Al₈Cu₄Ca [#139]; r²SCAN; energy below which phonons contribute half of the electrical resistivity at 77 K: 16 meV
In₃AgSr₂ [#8]; r²SCAN; energy below which phonons contribute half of the electrical resistivity at 77 K: 8.0 meV
Hf₂YN₃ [#164]; PBEsol+SOC; energy below which phonons contribute half of the electrical resistivity at 77 K: 18 meV
IrGe [Pnma]; r²SCAN; energy below which phonons contribute half of the electrical resistivity at 77 K: 7.3 meV
PtSbS [#198]; PBEsol+SOC; energy below which phonons contribute half of the electrical resistivity at 77 K: 9.7 meV
Hg₂Ca [#191]; r²SCAN; energy below which phonons contribute half of the electrical resistivity at 77 K: 4.6 meV
YPdZn [P-62m]; r²SCAN; energy below which phonons contribute half of the electrical resistivity at 77 K: 10 meV
Zn₂Pd₅Mg [#139]; r²SCAN; energy below which phonons contribute half of the electrical resistivity at 77 K: 12 meV
Al₂ZnLaSi [#107]; r²SCAN; energy below which phonons contribute half of the electrical resistivity at 77 K: 13 meV
Mo₂Zr₂C₃ [#12]; r²SCAN; energy below which phonons contribute half of the electrical resistivity at 77 K: 19 meV
CsCl-type YTl [Pm-3m]; PBEsol+SOC; energy below which phonons contribute half of the electrical resistivity at 77 K: 6.8 meV
Hf₂C [#227]; r²SCAN; energy below which phonons contribute half of the electrical resistivity at 77 K: 16 meV
GaAuHf [#187]; r²SCAN; energy below which phonons contribute half of the electrical resistivity at 77 K: 10 meV
ordered Mg₀.₅Cd₀.₅Ag [#225]; r²SCAN; energy below which phonons contribute half of the electrical resistivity at 77 K: 7.2 meV
Ga₃Pt₂RuSc₃ [#189]; PBEsol+SOC; energy below which phonons contribute half of the electrical resistivity at 77 K: 11 meV
YNi2Ge2 [I4/mmm]; r²SCAN; energy below which phonons contribute half of the electrical resistivity at 77 K: 9.7 meV